DFT results

r2SCAN+rVV10 gives C5H14N2O7Se2V [P21, no. 4] a magnetic Curie temperature of 1.6 K, a MFA critical temperature T_c of 4.0 K, a paramagnetic Curie–Weiss temperature of 4.0 K and a bandwidth of the spin-wave dispersion of 4.5 meV.
r2SCAN+rVV10 gives ordered Rb0.8K0.2H [Immm, no. 71] a hull distance of 3 meV atom⁻¹, a cohesive energy of 1.87 eV atom⁻¹ and a crystallographic density D_x of 2.52 g/cm3.
r2SCAN with spin–orbit coupling gives Li3 O8 Pt1 Sc3 [R-3m, no. 166] a spin-orbit-induced spin splitting in the valence band of 0.00 meV, a spin-splitting coefficient α_VB of 0.00 eV Å, a conduction-band spin splitting Δ_c of 0.00 meV and a conduction-band spin-splitting constant α of 0.00 eV Å.
r2SCAN meta-GGA predicts that Cu1 In1 O5 P1 [Pnma, no. 62] has a size of the In NMR quadrupolar coupling C_Q of 114 MHz, a highest NQR transition frequency for In of 18.3 MHz, a P-site V_zz of 1.70 ×10²¹ V/m² and a η of the EFG at P of 0.89.
r2SCAN meta-GGA predicts that Ca1 Zn17 Zr1 [R3m, no. 160] has a volume-specific absorption cross-section σ_abs/V of a small sphere in H₂O (400–700 nm) of 9.0 μm²/μm³ and a volume-specific absorption cross-section σ_abs/V of a small sphere in H₂O (700–1350 nm) of 4.0 μm²/μm³.
HSE06 hybrid DFT predicts that B3 Be4 O9 Rb1 [Pnma, no. 62] has a calculated bandgap of 7.01 eV.
r2SCAN meta-GGA predicts that Au4 Ba2 Mg1 Zn3 [P-4m2, no. 115] has a compression modulus of 60 GPa.
r2SCAN meta-GGA gives P1 S4 Y5 [I4/m, no. 87] a compression modulus of 97 GPa.
r2SCAN meta-GGA gives La2 Ru1 Si1 [Amm2, no. 38] (remark: metallic, and in good metals electrons carry most of the heat) a Pugh's ductility index (B/G) of 3.55, a longitudinal acoustic velocity of 3.51 km/s, a transverse sound velocity of 1.59 km/s, an average sound velocity of 1.79 km/s, a Debye temperature T_D of 182 K and a κ_ph,min of 0.43 W m⁻¹ K⁻¹.
r2SCAN meta-GGA gives indium monosulfide [Pnnm, no. 58] a size of the S NMR quadrupolar coupling C_Q of 10.8 MHz and a highest NQR transition frequency for S of 5.52 MHz.
r2SCAN+rVV10 gives Cs1 I4 In1 [P21/c, no. 14] a single-crystal elastic constant C44 of 3.6 GPa, a single-crystal elastic constant C55 of 4.6 GPa, a single-crystal elastic constant C66 of 3.4 GPa, a single-crystal elastic constant C15 of 3.2 GPa, a single-crystal elastic constant C25 of -0.5 GPa and a single-crystal elastic constant C35 of -2.1 GPa.
r2SCAN with spin–orbit coupling gives scheelite-type rubidium pertechnetate a spin-orbit-induced spin splitting in the valence band of 0.00 meV, a spin-splitting coefficient α_VB of 0.00 eV Å, a conduction-band spin splitting Δ_c of 0.00 meV and a conduction-band spin-splitting constant α of 0.00 eV Å.
r2SCAN+rVV10 predicts that VSe2 [R-3m] has an on-site magnetic moment m_V of 1.23 μB and an on-site magnetic moment m_Se of -0.13 μB.
r2SCAN+rVV10 predicts that Rb2NaLiSe2 [Ibam] has a m_e* (DOS) of 0.27 m_0, an effective conduction band density of states (300 K) of 3.6e+18 per cm³, an energy separation between the two lowest conduction bands of 0.92 eV, an effective mass of holes of 1.8 m_0, a valence-band density-of-states effective mass of 3.0 m_0 and a N_v at 300 K of 1.3e+20 per cm³.
r2SCAN meta-GGA gives AgAsO3 [R-3] a VB1–VB2 splitting of 0.00 eV.
r2SCAN+rVV10 gives C12H10CrO6 [P21, no. 4] an O 2p electron count per atom (filled states) of 4.3 and a mean energy of the filled oxygen 2p states measured from the valence band edge of -5.22 eV.
r2SCAN+rVV10 shifted to the HSE06 gap gives Rb4ZnSb2 [R-3m] a refractive index for 589 nm light polarised normal to the c axis of 2.58 and a refractive index at 589 nm for light polarized along c of 3.52.
r2SCAN meta-GGA gives Y4AuC2Sb [P-6m2] an interband part of Im ε(ω) at a photon energy of 0.5 eV of 49, an interband part of Im ε(ω) at a photon energy of 0.75 eV of 13, an interband part of Im ε(ω) at a photon energy of 1 eV of 9.3, an interband part of Im ε(ω) at a photon energy of 1.25 eV of 11, an interband part of Im ε(ω) at a photon energy of 1.5 eV of 13 and an interband part of Im ε(ω) at a photon energy of 2 eV of 15.
r2SCAN meta-GGA gives Ca1 Ni2 P2 Pa1 [P-3m1, no. 164] a volume-specific absorption cross-section σ_abs/V of a small sphere in H₂O (400–700 nm) of 14 μm²/μm³ and a volume-specific absorption cross-section σ_abs/V of a small sphere in H₂O (700–1350 nm) of 4.0 μm²/μm³.
r2SCAN meta-GGA gives Ag2 Ga4 Y3 [C2/m, no. 12] a spectral width of the indefinite-permittivity range of 0.00 eV and a mean imaginary part of the interband dielectric function from 800 to 2500 nm of 30.
r2SCAN meta-GGA predicts that Ba1 Ge2 Mg6 [P4/mmm, no. 123] has a bulk resistivity times mean free path along the axis where the product is largest of 23.1 ×10⁻¹⁶ Ω m².
r2SCAN+U+rVV10 shifted to the HSE06 gap predicts that CsTiSnBr6 [C2] has a calculated optical absorption onset relative to E_g of 0.01 eV, a direct absorption edge (α = 10 μm⁻¹) of 3.50 eV, an absorption coefficient at 589 nm from direct transitions of 0.00 per μm and an ideal solar conversion efficiency of a 0.5 micron thick PV cell without phonon-assisted absorption of 11.4 %.
r2SCAN meta-GGA predicts that ordered V3In0.25Al0.75 [Pmmm, no. 47] has an E_form of -0.13 eV atom⁻¹.
r2SCAN+rVV10 gives Au2 K1 Sb2 U1 [P-3m1, no. 164] an average QTAIM atomic volume of K of 22.4 Å^3, an average QTAIM atomic volume of U of 21.8 Å^3, an average QTAIM atomic volume of Au of 27.9 Å^3 and an average QTAIM atomic volume of Sb of 34.2 Å^3.
r2SCAN+rVV10 gives Hf1 Te1 [P4/nmm, no. 129] a volume-specific absorption cross-section σ_abs/V of a small sphere in H₂O (400–700 nm) of 11 μm²/μm³ and a volume-specific absorption cross-section σ_abs/V of a small sphere in H₂O (700–1350 nm) of 7.8 μm²/μm³.
r2SCAN+U gives hulsite (Fe3O2(BO3)) a single-crystal elastic constant C11 of 286 GPa, a single-crystal elastic constant C12 of 119 GPa, a single-crystal elastic constant C13 of 135 GPa, a single-crystal elastic constant C22 of 234 GPa, a single-crystal elastic constant C23 of 114 GPa and a single-crystal elastic constant C33 of 351 GPa.
r2SCAN+rVV10 predicts that Fr6 O1 Po2 [P-3m1, no. 164] has an E_form of -1.12 eV atom⁻¹.
HSE06 hybrid DFT predicts that magnesium indium selenide [I-42m, no. 121] has a calculated bandgap of 1.99 eV.
r2SCAN+rVV10 predicts that Cu2 Sb1 Te2 [P63/mmc, no. 194] has a Cu-site V_zz of 0.27 ×10²¹ V/m², a η of the EFG at Cu of 0.00, a size of the Cu NMR quadrupolar coupling C_Q of 1.46 MHz, a highest NQR transition frequency for Cu of 0.731 MHz, a Sb-site V_zz of 19.1 ×10²¹ V/m² and a η of the EFG at Sb of 0.00.
r2SCAN+U predicts that Mn1 O7 Ra2 Si2 [P-421m, no. 113] has a Mn 3d electron count per atom (filled states) of 5.2, a mean energy of the filled manganese 3d states measured from the valence band edge of -2.15 eV, a Si 3p electron count per atom (filled states) of 0.9, a mean energy of the filled silicon 3p states measured from the valence band edge of -4.80 eV, an O 2p electron count per atom (filled states) of 5.3 and a mean energy of the filled oxygen 2p states measured from the valence band edge of -3.23 eV.
r2SCAN+U+rVV10 predicts that Br6 Cr1 K1 V1 [P-31c, no. 163] has a cell volume per atom of 30.3 Å^3/atom.
HSE06 hybrid DFT gives Cu2 Li1 P2 Tb1 [P-3m1, no. 164] (remark: 4f levels left out) a calculated bandgap of 0.00 eV.